At the PET-OMat-S (machine-learned potential) level, Pd$_7$AuAl$_8$ (Cm) shows a modulus of rigidity (Hill average) of 34.12 GPa, an E$_{Hill}$ of 93.09 GPa, a maximum zone-centre vibrational frequency of the computational cell of 338.4 cm⁻¹, a ν$_H$ of 0.364, a polycrystalline longitudinal sound velocity of 4.597 km/s and a v$_t$ (polycrystal) of 2.124 km/s.
At the PET-OMat-S (machine-learned potential) level, VRhNi$_2$ (P4/mmm) shows a modulus of rigidity (Hill average) of 109.8 GPa, an E$_{Hill}$ of 281.4 GPa, a stiffness matrix element C11 of 322.7 GPa, a stiffness matrix element C12 of 171.5 GPa, a stiffness matrix element C13 of 157.4 GPa and a stiffness matrix element C33 of 311.4 GPa.
According to MACE-MPA-0+D3(BJ) (machine-learned potential), SrSnS3 (R-3) has a modulus of rigidity (Hill average) of 17.55 GPa, an E$_{Hill}$ of 47.66 GPa, a stiffness matrix element C11 of 92.37 GPa, a stiffness matrix element C12 of 57.48 GPa, a stiffness matrix element C13 of 34.63 GPa and a stiffness matrix element C33 of 74.08 GPa.
According to PET-MAD-S 1.6+D3(BJ) (machine-learned potential), Ba$_3$WO$_6$ (R$\bar{3}$) has a modulus of rigidity (Hill average) of 25.43 GPa, an E$_{Hill}$ of 69.99 GPa, a stiffness matrix element C11 of 135.7 GPa, a stiffness matrix element C12 of 70.70 GPa, a stiffness matrix element C13 of 76.06 GPa and a stiffness matrix element C33 of 130.1 GPa.
At the PET-MAD-S 1.6 (machine-learned potential) level, In$_6$NSb$_2$PAs$_2$ (Cm) shows a modulus of rigidity (Hill average) of 22.89 GPa, an E$_{Hill}$ of 60.56 GPa, a maximum zone-centre vibrational frequency of the computational cell of 463.9 cm⁻¹, a ΔE$_{mix}$ vs. Cm In$_6$NP$_3$As$_2$ and Cm In$_6$NSb$_3$As$_2$ of 8.053 meV per atom, a ν$_H$ of 0.323 and a hardness (Vickers, empirical estimate) of 3.456 GPa.
At the PBEsol level, NaO (P$\bar{6}$m2) shows a modulus of rigidity (Hill average) of 21.99 GPa, an E$_{Hill}$ of 57.12 GPa, a stiffness matrix element C11 of 101.7 GPa, a stiffness matrix element C12 of 55.15 GPa, a stiffness matrix element C13 of 6.83 GPa and a stiffness matrix element C33 of 94.99 GPa.
According to EAM (force field), Pd3Ni5 (Cmmm) has a modulus of rigidity (Hill average) of 50.19 GPa, an E$_{Hill}$ of 135.2 GPa, a maximum zone-centre vibrational frequency of the computational cell of 265.5 cm⁻¹, a ν$_H$ of 0.347, a polycrystalline longitudinal sound velocity of 4.607 km/s and a v$_t$ (polycrystal) of 2.230 km/s.
At the SevenNet-l3i5 (machine-learned potential) level, TaIrNi$_4$ (F$\bar{4}$3m) shows a modulus of rigidity (Hill average) of 80.01 GPa, an E$_{Hill}$ of 218.6 GPa, a stiffness matrix element C11 of 349.5 GPa, a stiffness matrix element C12 of 234.1 GPa, a stiffness matrix element C44 of 99.57 GPa and a maximum zone-centre vibrational frequency of the computational cell of 414.4 cm⁻¹.
At the PET-OMat-S (machine-learned potential) level, Ba$_6$IrPt (R$\bar{3}$) shows a modulus of rigidity (Hill average) of 9.04 GPa, an E$_{Hill}$ of 23.21 GPa, a stiffness matrix element C11 of 29.78 GPa, a stiffness matrix element C12 of 11.95 GPa, a stiffness matrix element C13 of 11.38 GPa and a stiffness matrix element C33 of 32.22 GPa.
According to PET-OMat-S (machine-learned potential), VPtGa (I4mm) has a modulus of rigidity (Hill average) of 63.00 GPa, an E$_{Hill}$ of 168.8 GPa, a stiffness matrix element C11 of 294.4 GPa, a stiffness matrix element C12 of 89.52 GPa, a stiffness matrix element C13 of 151.4 GPa and a stiffness matrix element C33 of 207.9 GPa.
At the MACE-MPA-0 (machine-learned potential) level, NbCoSi (F-43m) shows a modulus of rigidity (Hill average) of 84.08 GPa, an E$_{Hill}$ of 220.8 GPa, a stiffness matrix element C11 of 301.4 GPa, a stiffness matrix element C12 of 144.0 GPa, a stiffness matrix element C44 of 87.89 GPa and a ν$_H$ of 0.313.
At the MACE-MPA-0 (machine-learned potential) level, CoPtSn$_8$ (C222) shows a modulus of rigidity (Hill average) of 23.90 GPa, an E$_{Hill}$ of 63.62 GPa, a maximum zone-centre vibrational frequency of the computational cell of 183.5 cm⁻¹, a ΔE$_{mix}$ vs. Ccce PtSn$_4$ and Ccce CoSn$_4$ of -1.808 meV per atom, a ν$_H$ of 0.331 and a polycrystalline longitudinal sound velocity of 3.334 km/s.
At the MACE-MPA-0 (machine-learned potential) level, Ru6Ta3Mo3Ni4 (Fmm2) shows a modulus of rigidity (Hill average) of 83.83 GPa, an E$_{Hill}$ of 225.8 GPa, a maximum zone-centre vibrational frequency of the computational cell of 205.1 cm⁻¹, a ΔE$_{mix}$ vs. P4mm Ru$_3$Mo$_3$Ni$_2$ and P4mm Ru$_3$Ta$_3$Ni$_2$ of -25.53 meV per atom, a ν$_H$ of 0.347 and a polycrystalline longitudinal sound velocity of 5.396 km/s.
According to PET-OMAD-S (machine-learned potential), Li$_2$ScInTe$_4$ (Fdd2) has a modulus of rigidity (Hill average) of 18.98 GPa, an E$_{Hill}$ of 49.17 GPa, a maximum zone-centre vibrational frequency of the computational cell of 298.8 cm⁻¹, a ΔE$_{mix}$ vs. Pnnm LiScTe$_2$ and Pnnm LiInTe$_2$ of 13.79 meV per atom, a ν$_H$ of 0.295 and a polycrystalline longitudinal sound velocity of 3.432 km/s.
According to MACE-MPA-0 (machine-learned potential), Co4CuAl5 (P4/mmm) has a modulus of rigidity (Hill average) of 93.63 GPa, an E$_{Hill}$ of 238.5 GPa, a stiffness matrix element C11 of 271.1 GPa, a stiffness matrix element C12 of 125.2 GPa, a stiffness matrix element C13 of 137.3 GPa and a stiffness matrix element C33 of 239.0 GPa.
According to PET-MAD-S 1.6 (machine-learned potential), LaPtGe$_2$ (Cmcm) has a modulus of rigidity (Hill average) of 36.77 GPa, an E$_{Hill}$ of 96.63 GPa, a ν$_H$ of 0.314, a polycrystalline longitudinal sound velocity of 3.799 km/s, a v$_t$ (polycrystal) of 1.978 km/s and a Debye temperature derived from elastic moduli of 238.2 K.
According to SevenNet-l3i5 (machine-learned potential), Cd$_3$AlGa$_2$Bi$_3$Te$_3$ (Cm) has a modulus of rigidity (Hill average) of 11.49 GPa, an E$_{Hill}$ of 31.10 GPa, a maximum zone-centre vibrational frequency of the computational cell of 255.8 cm⁻¹, a ΔE$_{mix}$ vs. R3m CdAlBiTe and R3m CdGaBiTe of 1.018 meV per atom, a ν$_H$ of 0.353 and a polycrystalline longitudinal sound velocity of 2.908 km/s.
According to BEEF-vdW, K$_5$LiSbAs (R3m) has a modulus of rigidity (Hill average) of 4.81 GPa, an E$_{Hill}$ of 12.90 GPa, a maximum zone-centre vibrational frequency of the computational cell of 452.5 cm⁻¹ and a ν$_H$ of 0.341.
At the PET-MAD-S 1.6 (machine-learned potential) level, BaSrGe$_2$ (Pmc2$_1$) shows a modulus of rigidity (Hill average) of 26.78 GPa, an E$_{Hill}$ of 65.13 GPa, a ν$_H$ of 0.216, a polycrystalline longitudinal sound velocity of 3.861 km/s, a v$_t$ (polycrystal) of 2.324 km/s and a Debye temperature derived from elastic moduli of 243.6 K.
According to MACE-MPA-0 (machine-learned potential), Ag2SnTe3 (Cc) has a modulus of rigidity (Hill average) of 8.52 GPa, an E$_{Hill}$ of 23.53 GPa and a ν$_H$ of 0.380.
At the MACE-MPA-0 (machine-learned potential) level, ZrV$_3$Mo$_2$N$_6$ (P3m1) shows a modulus of rigidity (Hill average) of 139.0 GPa, an E$_{Hill}$ of 365.7 GPa, a stiffness matrix element C11 of 482.9 GPa, a stiffness matrix element C12 of 210.8 GPa, a stiffness matrix element C13 of 252.2 GPa and a stiffness matrix element C33 of 599.1 GPa.
According to PET-MAD-S 1.6 (machine-learned potential), Mg$_5$LaAg$_4$ (P4/mmm) has a modulus of rigidity (Hill average) of 26.27 GPa, an E$_{Hill}$ of 67.59 GPa, a stiffness matrix element C11 of 64.70 GPa, a stiffness matrix element C12 of 46.10 GPa, a stiffness matrix element C13 of 44.73 GPa and a stiffness matrix element C33 of 75.83 GPa.
At the PET-OMat-S (machine-learned potential) level, Y$_4$Co$_3$Ga (Pmm2) shows a modulus of rigidity (Hill average) of 22.56 GPa, an E$_{Hill}$ of 60.95 GPa, a ν$_H$ of 0.351, a polycrystalline longitudinal sound velocity of 4.072 km/s, a v$_t$ (polycrystal) of 1.952 km/s and a Debye temperature derived from elastic moduli of 236.4 K.
At the SevenNet-l3i5 (machine-learned potential) level, CaPt$_3$Si (I4mm) shows a modulus of rigidity (Hill average) of 38.08 GPa, an E$_{Hill}$ of 104.5 GPa, a stiffness matrix element C11 of 168.0 GPa, a stiffness matrix element C12 of 125.6 GPa, a stiffness matrix element C13 of 109.4 GPa and a stiffness matrix element C33 of 198.3 GPa.
At the MACE-MPA-0 (machine-learned potential) level, BaScAuS$_3$ (P2$_1$/m) shows a modulus of rigidity (Hill average) of 27.58 GPa, an E$_{Hill}$ of 71.20 GPa, a ν$_H$ of 0.291, a polycrystalline longitudinal sound velocity of 4.110 km/s, a v$_t$ (polycrystal) of 2.233 km/s and a Debye temperature derived from elastic moduli of 257.9 K.
At the PET-OMat-S+D3(BJ) (machine-learned potential) level, BaAgBiTe$_3$ (P2$_1$/m) shows a modulus of rigidity (Hill average) of 16.33 GPa, an E$_{Hill}$ of 41.90 GPa, a ν$_H$ of 0.282, a polycrystalline longitudinal sound velocity of 2.788 km/s, a v$_t$ (polycrystal) of 1.535 km/s and a Debye temperature derived from elastic moduli of 158.2 K.
According to MACE-MPA-0 (machine-learned potential), Hf$_2$Ta$_3$Nb$_2$C$_7$ (I4mm) has a modulus of rigidity (Hill average) of 213.5 GPa, an E$_{Hill}$ of 527.4 GPa, a stiffness matrix element C11 of 610.4 GPa, a stiffness matrix element C12 of 233.5 GPa, a stiffness matrix element C13 of 152.7 GPa and a stiffness matrix element C33 of 687.1 GPa.
At the MACE-MPA-0 (machine-learned potential) level, MgHf$_4$Zn (P4/mmm) shows a modulus of rigidity (Hill average) of 44.53 GPa, an E$_{Hill}$ of 115.3 GPa, a stiffness matrix element C11 of 166.8 GPa, a stiffness matrix element C12 of 35.69 GPa, a stiffness matrix element C13 of 82.38 GPa and a stiffness matrix element C33 of 107.9 GPa.
At the r²SCAN level, Mn$_3$Ge$_2$ (R$\bar{3}$m) (remark: doubtful) shows a modulus of rigidity (Hill average) of 69.50 GPa, an E$_{Hill}$ of 174.1 GPa, a stiffness matrix element C11 of 238.3 GPa, a stiffness matrix element C12 of 93.83 GPa, a stiffness matrix element C13 of 50.72 GPa and a stiffness matrix element C33 of 200.1 GPa.
At the PBEsol level, KC2N2I (C2/m) shows a modulus of rigidity (Hill average) of 3.98 GPa, an E$_{Hill}$ of 10.69 GPa, a ν$_H$ of 0.343, a polycrystalline longitudinal sound velocity of 2.623 km/s, a v$_t$ (polycrystal) of 1.282 km/s and a Debye temperature derived from elastic moduli of 146.8 K.
At the EAM (force field) level, Co$_8$Pt$_3$ (C2/m) shows a modulus of rigidity (Hill average) of 54.29 GPa, an E$_{Hill}$ of 149.3 GPa, a maximum zone-centre vibrational frequency of the computational cell of 268.7 cm⁻¹, a ν$_H$ of 0.375, a polycrystalline longitudinal sound velocity of 4.506 km/s and a v$_t$ (polycrystal) of 2.017 km/s.
At the MACE-MPA-0 (machine-learned potential) level, SrAlO3 (Pm-3m) shows a modulus of rigidity (Hill average) of 59.29 GPa, an E$_{Hill}$ of 155.5 GPa, a stiffness matrix element C11 of 210.7 GPa, a stiffness matrix element C12 of 100.4 GPa, a stiffness matrix element C44 of 62.22 GPa and a ν$_H$ of 0.311.